DFT results

With DFT-r2SCAN, we obtain for NiAs-type IrSn in P6_3/mmc (temperature: 300 K) a median mean free path of heat carriers of 17 nm, a median group velocity of heat-carrying phonons of 2.1 km/s and a median τ of heat-carrying phonons of 7.9 ps.
With DFT-r2SCAN, we obtain for Cr1 N3 Sr2 in P-1 (temperature: 600 K) a lattice thermal conductivity (κl) along [100] of 1.7 W/(m·K), a κL along b of 2.3 W/(m·K) and a c-axis phonon thermal conductivity kph of 2.5 W/(m·K).
Calculations on Ba3 O9 Ru2 Yb1 in P6_3/mmc with PBEsol+U yield a max. polar LO freq. of 731 cm^-1.
With r²SCAN+rVV10, we obtain for As1 Cl1 Hg3 S4 in P6_3mc (temperature: 300 K) a lattice thermal conductivity along the a axis within a single 100 nm grain of 0.57 W/(m·K), a grain-interior phonon thermal conductivity parallel to b at 100 nm grain size of 0.57 W/(m·K) and an intragrain lattice thermal conductivity along c for a grain size of 100 nm of 0.33 W/(m·K).
Calculations on electrons in Ag6Mo2O7ClF3 in P3m1 with HSE06+SOC yield a S at carrier concentration 1e+18 cm⁻³ and T = 600 K of -578 μV K⁻¹, a S at carrier concentration 1e+19 cm⁻³ and T = 600 K of -381 μV K⁻¹, a S at carrier concentration 1e+20 cm⁻³ and T = 600 K of -193 μV K⁻¹ and a S at carrier concentration 1e+21 cm⁻³ and T = 600 K of -52 μV K⁻¹.
Calculations on BaYCuFeO5 in P4mm with PBEsol+U (remark: signs depend on the cell's orientation) yield a piezoelectric tensor component e15 of 0.41 C/m2, a piezoelectric tensor component e31 of 0.30 C/m2 and a piezoelectric tensor component e33 of 2.09 C/m2.
Calculations on holes in the valence band of As2 S1 Te2 in P-1 with HSE06+SOC yield a (PF/τ)_max (300 K) of 5.4 ×10¹⁰ W/(m K² s), a (PF/τ)_max (600 K) of 13 ×10¹⁰ W/(m K² s) and a (PF/τ)_max (900 K) of 20 ×10¹⁰ W/(m K² s).
Calculations on alpha-Al4SiC4 with r²SCAN+SOC yield an a-axis electrical conductivity per relaxation time σ/τ of the undoped material at 900 K of 0.0025 ×10¹⁸ per Ω m s.